DFT results

formula; symmetry; theory; result
CeKGeS4; P2_1; r2SCAN+rVV10; "mean Bader charge on potassium atoms 0.85 e; mean Bader charge on cerium atoms 1.92 e; mean Bader charge on germanium atoms 1.39 e; mean Bader charge on sulfur atoms -1.04 e"
GaHgTlCl4; C2/m; r2SCAN+rVV10; "mean Bader charge on thallium atoms 0.78 e; mean Bader charge on mercury atoms 0.06 e; mean Bader charge on gallium atoms 1.64 e; mean Bader charge on chlorine atoms -0.62 e"
MnEuKH6; F-43m; DFT (r2SCAN); "mean Bader charge on potassium atoms 0.77 e; mean Bader charge on europium atoms 1.55 e; mean Bader charge on manganese atoms 0.89 e; mean Bader charge on hydrogen atoms -0.54 e"
Ba3GaSn2O9; P-3m1; DFT (r2SCAN); "mean Bader charge on barium atoms 1.58 e; mean Bader charge on gallium atoms 2.03 e; mean Bader charge on tin atoms 2.57 e; mean Bader charge on oxygen atoms -1.32 e"
Pd6CaAs4; P-6m2; DFT (r2SCAN); "mean Bader charge on calcium atoms 1.42 e; mean Bader charge on palladium atoms -0.14 e; mean Bader charge on arsenic atoms -0.15 e"
Al2Au2MgBa; P-3m1; DFT (r2SCAN); "mean Bader charge on barium atoms 1.30 e; mean Bader charge on magnesium atoms 1.60 e; mean Bader charge on gold atoms -2.62 e; mean Bader charge on aluminum atoms 1.17 e"
PaMnP2N6; C2/c; DFT (r2SCAN); "mean Bader charge on manganese atoms 1.67 e; mean Bader charge on protactinium atoms 2.74 e; mean Bader charge on phosphorus atoms 3.59 e; mean Bader charge on nitrogen atoms -1.93 e"
C9H18ClNO2; P2_1; r2SCAN+rVV10; "mean Bader charge on carbon atoms 0.27 e; mean Bader charge on hydrogen atoms 0.10 e; mean Bader charge on oxygen atoms -1.20 e; mean Bader charge on nitrogen atoms -1.15 e; mean Bader charge on chlorine atoms -0.77 e"
PdNb5Ta4; P4/mmm; DFT (r2SCAN); "mean Bader charge on tantalum atoms -0.07 e; mean Bader charge on niobium atoms 0.28 e; mean Bader charge on palladium atoms -1.16 e"
Bi2Au9Ba; R-3m; DFT (r2SCAN); "mean Bader charge on barium atoms 1.41 e; mean Bader charge on gold atoms -0.26 e; mean Bader charge on bismuth atoms 0.46 e"
CuGd2CsSeS3; Cmcm; r2SCAN+rVV10; "mean Bader charge on cesium atoms 0.78 e; mean Bader charge on gadolinium atoms 1.89 e; mean Bader charge on copper atoms 0.46 e; mean Bader charge on selenium atoms -1.33 e; mean Bader charge on sulfur atoms -1.23 e"
C12H8CdI2N2; C2/c; r2SCAN+rVV10; "mean Bader charge on nitrogen atoms -1.33 e; mean Bader charge on hydrogen atoms 0.09 e; mean Bader charge on cadmium atoms 1.03 e; mean Bader charge on carbon atoms 0.17 e; mean Bader charge on iodine atoms -0.55 e"
NiMnYSi2; I-4m2; DFT (r2SCAN); "mean Bader charge on yttrium atoms 1.70 e; mean Bader charge on manganese atoms 0.36 e; mean Bader charge on nickel atoms -0.51 e; mean Bader charge on silicon atoms -0.78 e"
LiFeAsO5H; P-1; r2SCAN+U; "mean Bader charge on lithium atoms 0.91 e; mean Bader charge on iron atoms 2.02 e; mean Bader charge on hydrogen atoms 0.60 e; mean Bader charge on arsenic atoms 2.85 e; mean Bader charge on oxygen atoms -1.28 e"
GdCo2In; Pmma; DFT (r2SCAN); "mean Bader charge on gadolinium atoms 1.38 e; mean Bader charge on cobalt atoms -0.39 e; mean Bader charge on indium atoms -0.61 e"
Ga2AuHf2; P4/mbm; DFT (r2SCAN); "mean Bader charge on hafnium atoms 1.43 e; mean Bader charge on gold atoms -1.46 e; mean Bader charge on gallium atoms -0.70 e"